DFT results

Q: What does r2SCAN+rVV10 shifted to the HSE06 gap give for PrGdCl3 (C2/m, monoclinic)?
A: The long-wavelength refractive index is 2.74, the clamped-ion dielectric permittivity ε(∞) is 7.50, the n at 589 nm is 3.17, the birefringence Δn at long wavelengths is 0.378, the birefringence at a wavelength of 589 nm is 1.973 and the direct absorption onset at α = 1 μm⁻¹ is 1.26 eV.

Task: estimate the r2SCAN shifted to the HSE06 gap result for Ag6HgF8 (R-3).
Answer: long-wavelength refractive index 1.96, clamped-ion dielectric permittivity ε(∞) 3.85, n at 589 nm 2.12, birefringence Δn at long wavelengths 0.011, birefringence at a wavelength of 589 nm 0.083 and direct absorption onset at α = 1 μm⁻¹ 1.68 eV

Q: What does r2SCAN shifted to the HSE06 gap give for K3PuF6 (P21/c)?
A: The long-wavelength refractive index is 1.43, the clamped-ion dielectric permittivity ε(∞) is 2.04, the n at 589 nm is 1.44, the birefringence Δn at long wavelengths is 0.012, the birefringence at a wavelength of 589 nm is 0.013 and the Abbe value is 74.

Q: What does r2SCAN shifted to the HSE06 gap + spin-orbit coupling give for K9BiP4S16 (P21212, orthorhombic)?
A: The long-wavelength refractive index is 2.14, the clamped-ion dielectric permittivity ε(∞) is 4.59, the n at 589 nm is 2.31, the birefringence Δn at long wavelengths is 0.087, the birefringence at a wavelength of 589 nm is 0.148 and the direct absorption onset at α = 1 μm⁻¹ is 2.35 eV.